Computed values

Calculations on rhombohedral Sc2GaAlO6 (space group No. 146) with rSCAN (remark: doubtful: it includes the strain energy of another functional's geometry) yield a formation energy from the elements of -3.24 eV per atom.

Calculations on trigonal NaGaOS (space group No. 156) with SevenNet-l3i5 (machine-learned potential) yield a formation energy from the elements of -0.92 eV per atom.

With vdW-DF, we obtain for rhombohedral TiTaCSi (space group No. 160) (remark: doubtful: it includes the strain energy of another functional's geometry) a formation energy from the elements of -0.56 eV per atom.

With PBE+U, we obtain for CoCr3O7 (space group R-3) a formation energy from the elements of -1.84 eV per atom.

With vdW-DF-cx, we obtain for rhombohedral Sc2RuFeO6 (space group No. 146) (remark: doubtful: it includes the strain energy of another functional's geometry) a formation energy from the elements of -2.48 eV per atom.

With LDA, we obtain for orthorhombic ZrWGe (space group No. 46) a formation energy from the elements of -0.25 eV per atom.

With GGA-PBEsol, we obtain for trigonal LaYCo2O6 (space group No. 164) (remark: not the ground state) a formation energy from the elements of -2.12 eV per atom.

Calculations on orthorhombic Pd3Ag3Sn2 (space group No. 25) with LDA yield a formation energy from the elements of -0.27 eV per atom.

With GGA-PBE, we obtain for trigonal InGaPSb (space group No. 156) a formation energy from the elements of -0.19 eV per atom.

Calculations on monoclinic FeCo2NiB2 (space group No. 8) with GGA-PBEsol yield a formation energy from the elements of -0.30 eV per atom.

Calculations on monoclinic ordered Sn0.25Ge0.375Si0.375 (space group No. 8) with rSCAN (remark: doubtful: it includes the strain energy of another functional's geometry) yield a formation energy from the elements of 0.11 eV per atom.

Calculations on tetragonal Na5Sr2As3 (space group No. 139) with GGA-PBE yield a formation energy from the elements of -0.59 eV per atom.

With SevenNet-l3i5 (machine-learned potential), we obtain for α-LiGaO2 (space group No. 166) a formation energy from the elements of -1.97 eV per atom.

With r²SCAN, we obtain for orthorhombic NaCdAsO4 (space group No. 62) (remark: doubtful: it includes the strain energy of another functional's geometry) a formation energy from the elements of -1.64 eV per atom.

With SevenNet-0 (machine-learned potential), we obtain for tetragonal HfSnO4 (space group No. 123) a formation energy from the elements of -2.45 eV per atom.

Calculations on Nb2CS MAX phase with rSCAN (remark: doubtful: it includes the strain energy of another functional's geometry) yield a formation energy from the elements of -0.99 eV per atom.

With r²SCAN, we obtain for monoclinic CSi2O6 (space group No. 5) a formation energy from the elements of -2.33 eV per atom.

Calculations on LiCuSi2 (space group Cmcm) with GGA-PBE yield a formation energy from the elements of -0.08 eV per atom.

With PBE+D3(BJ), we obtain for cubic ordered Ga0.5Al0.5 (space group No. 221) a formation energy from the elements of 0.08 eV per atom.

With vdW-DF-cx, we obtain for VTaNbC3 (space group P-3m1) (P-3m1 order with 33% unlike pairs) (remark: doubtful: it includes the strain energy of another functional's geometry) a formation energy from the elements of -0.61 eV per atom.

Calculations on B2NP (space group R3m) with PET-OMAD-S (machine-learned potential) yield a formation energy from the elements of -0.38 eV per atom.

Calculations on tetragonal Ga4Al3As6P (space group No. 119) with PBE+D3 yield a formation energy from the elements of -0.45 eV per atom.

Experiment gives NaS2 (I-42d) a formation enthalpy of -49.2 kcal/mol (298 K). Calculations on NaS2 (space group P63/mmc) with PBE+D3(BJ) yield a formation energy from the elements of 0.07 eV per atom.

With GGA-PBE, we obtain for tetragonal CdHfO2Se (space group No. 123) (remark: doubtful: it includes the strain energy of another functional's geometry) a formation energy from the elements of -1.84 eV per atom.